Computed values

Formula, Symmetry, Functional, Result
V₄Mo₂O₁₃, "P1, triclinic", r2SCAN+U, mean V Bader volume 7.9 Å³; mean Mo Bader volume 10.7 Å³; mean O Bader volume 14.1 Å³
K3AgMn2Br8, P-3m1, r2SCAN+U+rVV10, mean K Bader volume 24.7 Å³; mean Ag Bader volume 19.2 Å³; mean Mn Bader volume 14.8 Å³; mean Br Bader volume 42.6 Å³
PtTi2Se6, C2/m, r2SCAN+rVV10, mean Pt Bader volume 17.2 Å³; mean Ti Bader volume 9.5 Å³; mean Se Bader volume 27.9 Å³
Sr₅Pd₂Au₂, "Cmce, orthorhombic", DFT-r2SCAN, mean Sr Bader volume 21.5 Å³; mean Pd Bader volume 37.7 Å³; mean Au Bader volume 44.6 Å³